Simulation summary

Calculations on LuTaO4 (Cmc21, No. 36) with TASK yield a hole mass (harmonic mean over directions) of 1.786 m_e.
Calculations on Mg3Cd2Zn3O8 (Cm) with WC yield a hole mass (harmonic mean over directions) of 0.796 m_e.
Calculations on C12H10Cl2ZnN2O4 (P-1, No. 2) (on the lattice of C12H10Cl2HgN2O4) with DFT-LDA yield a hole mass (harmonic mean over directions) of 4.118 m_e.
Calculations on NaBrI6 (R-3m, No. 166) with GGA-PBEsol yield a hole mass (harmonic mean over directions) of 1.628 m_e, a shear modulus (Hill average) of 5.43 GPa, a Young's modulus (Hill average) of 14.40 GPa, an elastic constant C11 of 20.30 GPa and an elastic constant C12 of 7.30 GPa.
With HSE06 hybrid DFT, we obtain for AgBC4N4 (P-43m, No. 215) (-0.8% uniaxial strain along [001]) (remark: doubtful) a hole mass (harmonic mean over directions) of 5.019 m_e.
With TASK, we obtain for KAgO2 (Pmmm) (-3% biaxial strain in the (001) plane) a hole mass (harmonic mean over directions) of 1.824 m_e.
With r2SCAN meta-GGA, we obtain for Be2SnGePAs3 (P1) (at 1 GPa) a hole mass (harmonic mean over directions) of 0.219 m_e.
Calculations on CaSnCd2O4 (P1, No. 1) with r2SCAN meta-GGA (remark: doubtful) yield a hole mass (harmonic mean over directions) of 1.737 m_e.
With GGA-PBEsol, we obtain for Mg2GeO4 (P-3m1, No. 164) (remark: doubtful) a hole mass (harmonic mean over directions) of 5.628 m_e.
With MS-B86bl, we obtain for MgTl2Se4 (P-42m) a hole mass (harmonic mean over directions) of 0.268 m_e.
With DFT-LDA, we obtain for HfCl4 (P2/c, No. 13) (+2% biaxial strain in the (001) plane) (remark: doubtful) a hole mass (harmonic mean over directions) of 1.747 m_e.
Calculations on LiMgAsO4 (I-4) with r2SCAN meta-GGA (remark: doubtful) yield a hole mass (harmonic mean over directions) of 4.315 m_e.
With HSE06+D3, we obtain for HfZrSeO5 (Pm, No. 6) (remark: doubtful) a hole mass (harmonic mean over directions) of 0.661 m_e.
With GGA-PBEsol, we obtain for HfZrMo4O16 (C2, No. 5) (at 20 GPa) a hole mass (harmonic mean over directions) of 2.640 m_e.
With r2SCAN+rVV10, we obtain for C3H3N7S3 (P-1, No. 2) (remark: doubtful) a hole mass (harmonic mean over directions) of 4.348 m_e.
Calculations on rhombohedral Lu6MoO12 (-3% uniaxial strain along [0001]) with r2SCAN meta-GGA yield a hole mass (harmonic mean over directions) of 2.131 m_e, an energy relative to the unstrained cell of 9.971 meV/atom and a uniaxial stress, positive in tension of -7.902 GPa.